DFT results

LAK ΔSCF on r²SCAN geometries run on InGaZnO4 (amorphous, low density, 5.53 g/cm³), O atom (of a hydroxyl; neighbours Zn at 1.99 Å (which has 4 O), Zn at 2.05 Å (4 O), In at 2.50 Å (4 O); H at 0.974 Å; 0.97 Å from the defect) at interstitial H (charge -1; as a hydroxyl; nearest metals Zn at 2.5 Å, Zn at 2.5 Å, In at 2.6 Å, Ga at 2.7 Å and Ga at 2.9 Å) (remark: a learned potential made the glass; metals trap two of the electrons, and in HSE06 such forms are almost never as stable as charge +1; without the cell's charged background, about 0.2 eV higher per unit of positive charge) finished: core-level O 1s binding-energy shift (relative to its element's mean in the defect-free film) = 0.47 eV